At the rev-vdW-DF2 level, PbBi$_4$Te$_7$ [P$\bar{3}$m1] shows a volume of 34.7 Å³/atom.
At the EAM (force field) level, FeCo2Ni [R-3m] shows a compression modulus of 164 GPa.
At the DFT-PBE level, Mn$_2$CoNi [Pmmm] shows a net magnetic moment μ of 0.01 μB/atom.
At the DFT-r2SCAN level, alpha-cadmium orthotellurate (biaxially strained by +2% in the (001) plane, cell otherwise fixed) shows a calculated minimum direct energy gap of 0.994 eV.